DFT results

HSE06 ΔSCF on r²SCAN+rVV10 geometries run on am-HfO2 with a surface F concentration of 6.7 at./nm², surface Hf atom (bonded to 5 O and F, and to O of the adsorbate; 3.3 Å below the adsorbate-free surface's top heavy atom) beside intact adsorbed hexafluoroacetylacetone (enol), coverage 0.84 × 10¹⁴ cm⁻² (remark: its lab check passed, but had no case like this; one small patch, and a learned potential made the glass; the surface is metastable, as it has a lower form; a bond of the surface opens; less sure for a transition metal in a compound) finished: core-level Hf 4f7/2 binding-energy shift (relative to the substrate's own line) = 0.54 eV